{"formula": "Fe4RhIr", "sg": "C2/m, No. 12", "xc": "DFT-r2SCAN", "Fe 3d partial density of states at the Fermi level per eV per Fe atom": 0.51, "Rh 4d partial density of states at the Fermi level per eV per Rh atom": 0.23, "Ir 5d partial density of states at the Fermi level per eV per Ir atom": 0.26}
{"formula": "Ag2CuInSe4", "sg": "I-42m, No. 121", "xc": "DFT-r2SCAN", "Ag 4d partial density of states at the Fermi level per eV per Ag atom": 0.18, "Cu 3d partial density of states at the Fermi level per eV per Cu atom": 0.76, "In 5s partial density of states at the Fermi level per eV per In atom": 0.005, "In 5p partial density of states at the Fermi level per eV per In atom": 0.026, "Se 4p partial density of states at the Fermi level per eV per Se atom": 0.66}